DFT results

Within DFT-r2SCAN, TaRh6Be5 intermetallic in Immm, orthorhombic is found to have a ρλ figure of merit along the worst transport axis of 22.3 ×10⁻¹⁶ Ω m².

In4SbS8 in Cm, monoclinic was studied in r2SCAN+rVV10, where its average Bader volume of In equals 17.1 Å^3, its average Bader volume of Sb equals 21.4 Å^3 and its average Bader volume of S equals 29.0 Å^3.

KLi4Cu3F12 in Im-3 was studied in DFT-r2SCAN, where its Im ε_inter at ħω = 3 eV equals 0.12 and its Im ε_inter at ħω = 5 eV equals 2.5.

Ca3PtGa3 intermetallic in C2/m, monoclinic was studied in DFT-r2SCAN, where its mean Bader charge on calcium atoms equals 1.36 e, its mean Bader charge on platinum atoms equals -1.69 e and its mean Bader charge on gallium atoms equals -0.80 e.

the thallium silver molybdenum oxide TlAgMoO5 in C2/c, monoclinic was studied in DFT-r2SCAN, where its conduction-band effective mass at 6° from the c axis equals 0.49 m_0, its CB effective mass m_e* at 6° from the a* direction equals 2.9 m_0 and its electron effective mass m_e* along the b direction equals 3.8 m_0.

La2Au intermetallic in I4/mcm, tetragonal was studied in DFT-r2SCAN, where its net magnetization equals 0.00 μB per atom.

Cs2Y2Te3Se in P3m1, trigonal was studied in DFT-r2SCAN, where its r2SCAN E_g w/o SOC equals 1.52 eV.

Within r2SCAN+rVV10, the sodium lead neptunium telluride NaPb2NpTe4 in P2/m, monoclinic is found to have an E_hull of 34 meV per atom, a cohesion energy of 3.66 eV per atom, a density ρ of 7.36 g/cm^3 and a formation energy with SOC of -0.799 eV per atom.